DFT results

compound & space group & case & theory & remark & result \\
\hline
C on O's site in a stack of monoclinic HfO2(010) between Mo(110) electrodes with 5.6 more O per nm² & - & 10.0 Å from the electrode's outer plane at interface 1, in the monoclinic HfO2, at a site bonded to 3 Hf, 9.4×10¹³ per cm² & HSE06 & one site in one model & defect charge state in electronic equilibrium with the electrode -2 e; electron transfer to the electrode from the defect (QTAIM/Bader), number of electrons -0.83; C–Hf bond length, the shortest bond of the C atom 2 Å; carbon Bader charge -1.85 e \\
Ba-doped m-ZrO$_{2}$ (P21/c), 6.25 cat% Ba, with 3.12% compensating O vacancies & - & σ = 0, single SQS configuration, Zr$_{30}$Ba$_{2}$O$_{62}$ & LDA & not checked against measurements & total energy relative to the ferroelectric orthorhombic phase (Pca21) -14.1 meV per formula unit \\
elementary step CHCHCHCHCHO* + * → CHCCHCHCHO* + H* on Mo(110) & - & - & RPBE//rev-vdW-DF2 & - & intrinsic activation energy of the surface step, from the adsorbed reactant 0.35 eV \\
isolated Ni atom on defective free-standing ML 1H-WS$_{2}$ (one V_S, upper S sublayer) & - & landing site when arriving from above & r2SCAN+rVV10 & - & q$_{Bader}$(Ni) -0.05 e; Hirshfeld spin population of Ni, N↑ − N↓ 0.00 Bohr magnetons; total spin moment of the cell 0 Bohr magnetons; d$_{min}$(Ni–W) 2.48 Å \\
WCl$_{5}$/a-SiO$_{2}$ (dried surface, strained exposed Si, 1.4 free OH nm⁻²) & - & associative (non-dissociative) adsorption at 0.69 nm⁻² & rev-vdW-DF2//r2SCAN+rVV10 & the same calculation in r2SCAN+rVV10 missed its lab check; one small patch, and a learned potential made the glass; the surface is metastable, as it has a lower form; at best metastable, as a reacted form is lower in r2SCAN+rVV10; a bond of the surface opens & electronic adsorption energy ΔE$_{ads}$, exothermic negative -0.90 eV \\
Cu (fcc) sigma-3 (111)[1-10] symmetric tilt grain boundary containing H & - & solute concentration at the boundary of 1 atom/0.66 nm² & r²SCAN & not checked against measurements & ΔE$_{seg}$,FS from interstitial bulk Cu, minimum-energy site on either fracture surface, negative if bound -0.76 eV \\
pristine monoclinic ZrO$_{2}$(-111) & - & ligand transfer O* + SOCl2 → O-SOCl* + Cl*, which hands Cl to a top Zr atom (originally bonded to 6 O), in-plane supercell area: 1.33 nm2 & transition-state theory on ωB97M-V//r2SCAN+rVV10 & not checked against measurements; the ligand ends on another atom & log10 of the first-order rate constant in s⁻¹ for reaction of the adsorbed reactant at 150 °C 11.4; log10 of the first-order rate constant in s⁻¹ for reaction of the adsorbed reactant at 250 °C 11.6; log10 of the first-order rate constant in s⁻¹ for reaction of the adsorbed reactant at 350 °C 11.7 \\
the gas-phase dissociative ionization e⁻ + HfF3(NMe2) → HfF3 + NMe2⁺ + 2 e⁻ & - & - & CCSD(T)//ωB97X-D3(BJ) & not checked against measurements; a ground state's spin is unsure; the ion is taken intact, though it has a lower isomer & 0 K thermochemical threshold energy 13.10 eV \\
gallium zinc oxide (amorphous, 2 Ga per 1 Zn) & - & O atom (bonded to 2 Ga and 1 Zn; 3.13 Å from the defect) at an O vacancy holding one H (charge +1; as H on metal; the missing O was bonded to 2 Ga and 1 Zn; nearest metals Ga at 1.8 Å, Zn at 2.0 Å, Ga at 2.5 Å, Zn at 3.1 Å and Ga at 3.3 Å) & r²SCAN & not checked against measurements; a learned potential made the glass; without the cell's charged background, about 0.2 eV higher per unit of positive charge; with the core hole its sign may differ & initial-state O 1s binding energy relative to the average for oxygen in the defect-free film -0.20 eV; initial-state O 1s core-level binding energy shift relative to the same atom in the defect-free structure -0.15 eV \\
zinc-blende boron phosphide & F-43m, no. 216 & H incorporated on the P sublattice (HP), neutral, H relaxed off-center, defect concentration 1 × 10²⁰ cm⁻³, 300 K, RTA & PBEsol (partly with r2SCAN force constants) + T-matrix and Boltzmann transport & the same calculation in r2SCAN missed its lab check; from a small supercell, whose images affect the defect strongly & ν at 50% cumulative κ$_{L}$ 2.8 THz; phonon MFP at 50% thermal conductivity accumulation 780 nm \\
H elimination from cyclo[CH$_{2}$CH$_{2}$CHCHCH]* to give CpH* and H* over Al-terminated Al$_{3}$Ta(110) & - & - & r2SCAN+rVV10//rev-vdW-DF2 & the same calculation in rev-vdW-DF2 missed its lab check & intrinsic activation energy of the surface step, from the adsorbed reactant 1.33 eV \\
elementary step CH$_{3}$C(O)$_{2}$CHC(CH$_{2}$)O* + * → CH$_{3}$C(O)$_{2}$CC(CH$_{2}$)O* + H* on Rh(211) & - & - & RPBE//rev-vdW-DF2 & not checked against measurements & reaction energy for separately adsorbed reactants and products 0.01 eV \\